| crystal | space group | system | theory | remark | result |
|---|---|---|---|---|---|
| GaBNP | P3m1 | -4.5% biaxial strain in the (10-10) plane | PET-OMat-S (machine-learned potential) | - | volume per atom 11.2 Å3/atom |
| RaBaSrSe3 | No. 12 | - | DFT-r2SCAN | - | calculated electronic band gap 2.50 eV |
| Al2S2Te | I41md | - | DFT-HSE06 | - | average electron effective mass 0.50 m_e |
| AlPS2TeSe | No. 1 | 1 + 1 superlattice | PET-OMAD-S (machine-learned potential) | - | heat of formation -0.36 eV/atom |
| ordered CuIn0.5Ga0.5Se2 | No. 121 | - | r²SCAN+SOC | - | volume per atom 23.1 Å3/atom |
| Hf2ZnC | P63/mmc | - | r²SCAN+SOC | doubtful: it includes the strain energy of another functional's geometry | heat of formation -0.64 eV/atom |
| ordered Mg0.6Zn0.2Cd0.2 | No. 44 | at 2 GPa | HSEsol | - | calculated electronic band gap 0.00 eV |
| Mo2Ru2CoIrSi6 | Fmm2 | +2.4% shear strain between [010] and [001] | BEEF-vdW | - | DOS within ~0.4 eV of E_F 0.457 states/eV per atom; strain energy per atom 0.601 meV/atom; stress in shear 0.593 GPa |